## VTiHf2O8 (No. 25), under uniaxial strain of -0.8% in the [010] direction
DFT (r2SCAN) results
lattice constant a: 3.835 Å
lattice constant b: 3.873 Å
lattice constant c: 10.06 Å
density: 6.487 g/cm³
mean distance to the nearest neighbour: 1.965 Å
shortest distance from V to its first shell of neighbours: 1.890 Å